{"formula": "Sr2CP2Cl2", "sg": "C2/m, #12", "case": "-3% biaxial strain in the (001) plane", "xc": "DFT-PBE", "mean electron effective mass [m_e]": 2.35}
{"formula": "Be2Zn3S4Se", "sg": "R3m, #160", "case": "+2.4% uniaxial strain along [11-20], other dimensions held", "xc": "DFT-PBEsol", "mean electron effective mass [m_e]": 0.21}
{"formula": "ordered Si1.5Ge1.5N4", "sg": "P-6, #174", "xc": "r2SCAN+rVV10", "mean electron effective mass [m_e]": 0.36}
{"formula": "defect chalcopyrite cadmium indium telluride", "xc": "DFT (LDA)", "mean electron effective mass [m_e]": 0.08, "observed": "electron mass = 0.15 m_e (approximate, thermoelectric power)"}
{"formula": "InGa2P3", "sg": "Cm, #8", "xc": "DFT-PBEsol", "mean electron effective mass [m_e]": 0.18}
{"formula": "H2TeO4 (metatelluric acid)", "sg": "P212121, #19", "xc": "DFT (LDA)", "mean electron effective mass [m_e]": 0.58}
{"formula": "Cd2HfSnO6", "sg": "R3", "xc": "mBJ", "mean electron effective mass [m_e]": 0.39}
{"formula": "KSbO3", "sg": "R-3", "xc": "DFT-PBEsol", "mean electron effective mass [m_e]": 0.44}